How well do first-principles methods describe MnS (P63mc)?

### Density
| source | value | notes |
|---|---|---|
| HSE06 | 3.25 g/cm³ | calculated |
| experiment | 3.248 g/cm³ | wurtzite |